Calculated properties

NaRhAs (#198) (lattice fixed to that of SrRhAs) was studied in r²SCAN, where its density of states N(E) averaged over approximately E_F ± 0.4 eV equals 0.568 states/eV per atom.
V2PdAuS4 (P312) (-0.5% uniaxial strain along [0001]) was studied in r²SCAN, where its density of states N(E) averaged over approximately E_F ± 0.4 eV equals 0.460 states/eV per atom, its energy relative to the unstrained structure equals 0.447 meV/atom and its axial stress under uniaxial loading (tensile positive) equals -1.873 GPa.